Computed values

Q: What does RPBE give for the Au_i defect in AuAl [P2_1/m, No. 11] (β = 92°) (remark: the same calculation in r2SCAN missed its lab check on diffusion in compounds)?
A: The migration energy across (100) is 0.85 eV, the Q_D across (100), sum of formation and migration energies, stoichiometric crystal, 300 °C is 2.50 eV, the E_m along b is 0.39 eV, the b-axis diffusion activation energy, E_f + E_m, stoichiometric crystal at 300 °C is 2.03 eV, the diffusion barrier along [010] with the lowest metastable state along the pathway as the energy zero is 0.31 eV and the migration energy across (001) is 0.87 eV.

Task: estimate the PBEsol result for the Si_i defect in Zr2Si [I4/mcm, No. 140] (remark: the same calculation in r2SCAN missed its lab check on diffusion in compounds; a lower path may exist).
Answer: E_m in the basal plane 1.40 eV, activation energy for diffusion in the basal plane (formation + migration), stoichiometric crystal at 300 °C 5.29 eV and basal-plane migration barrier relative to the lowest metastable state on the path 1.40 eV

Q: What does RPBE give for the V_Ti defect in TiSi2 [Fddd, No. 70] (cell axes in order of increasing length a, b, c) (remark: the same calculation in r2SCAN missed its lab check on diffusion in compounds)?
A: The energy barrier for migration in the a direction, E_m is 3.56 eV, the sum of defect formation energy and migration barrier along a, stoichiometric crystal at 300 °C is 5.87 eV, the E_m along b is 3.56 eV, the b-axis diffusion activation energy, E_f + E_m, stoichiometric crystal at 300 °C is 5.87 eV, the migration energy E_m (∥ c) is 3.56 eV and the E_a of diffusion along [001], formation energy included, stoichiometric material at 300 °C is 5.87 eV.

Task: estimate the PBEsol result for Y migration by the vacancy mechanism in wurtzite GaN [P63mc] (path: the lowest for long-range travel within one plane, on Ga's site, paired with a vacancy of Ga, charge -3) (remark: not checked against measurements).
Answer: migration barrier E_m 2.38 eV

Task: estimate the RPBE on r²SCAN geometries result for Co diffusion by exchange with a vacancy in RuTi [Pm-3m, No. 221] (occupying the Ti lattice site, associated with a missing Ti atom) (remark: not checked against measurements; an upper bound; activation energies built on it missed their lab check).
Answer: migration barrier in all three dimensions 2.53 eV and highest transition-state energy among the impurity hops, referenced to the ground-state impurity–vacancy complex 2.16 eV

Task: estimate the PBEsol result for the V_Ru defect in Ru [P6_3/mmc, No. 194] (remark: the same calculation in r2SCAN missed its lab check on diffusion in compounds, but not in pure metals).
Answer: E_m in the basal plane 2.46 eV, activation energy for diffusion in the basal plane (formation + migration) 5.57 eV, migration energy E_m (∥ c) 2.46 eV and c-axis activation enthalpy of diffusion, ΔH_f + ΔH_m 5.57 eV

Task: estimate the r²SCAN result for Ga migration by the vacancy mechanism in CuAl2 [I4/mcm] (on Al's site, paired with a vacancy of Al) (remark: not checked against measurements; an upper bound; activation energies built on it missed their lab check).
Answer: migration energy in the (110) plane 0.65 eV, upper-bound activation energy for migration in three dimensions 1.00 eV and highest transition-state energy among the impurity hops, referenced to the ground-state impurity–vacancy complex 0.40 eV

Task: estimate the HSE06 result for Li diffusing interstitially in α-quartz SiO2 [P3_221, No. 154] (path: the lowest for long-range travel along one line, charge +1) (remark: not checked against measurements).
Answer: migration barrier E_m 0.15 eV, migration volume (positive if pressure raises the barrier) -1.2 Å3, slope of migration energy vs. tensile biaxial strain in the (001) plane -2 meV/%, lowest (signed) strain coefficient of the migration energy among orientations, under uniaxial tension along [100] -6 meV/% and upper limit over orientations of the slope of hopping barrier versus tensile strain, uniaxial loading along [100] 10 meV/%